Calculated properties

| formula | case | method | remark | isotropic part of the ⁷⁵As hyperfine interaction [MHz] | ⁷⁵As dipolar hyperfine coupling A$_{dip}$ (A∥ = A$_{iso}$ + 2A_dip) [MHz] |
|---|---|---|---|---|---|
| zincblende GaAs | carbon at an interstitial site, charge 0, spin 1, about Cs symmetry, nucleus: As with 1 C at 1.84 Å and 2 Ga at 2.41 Å, 1.84 Å from the atom with the most spin | HSE | the isotropic part lacks core polarization; in a test radical the isotropic part was over 25% off the all-electron value | 15.7 | 107 |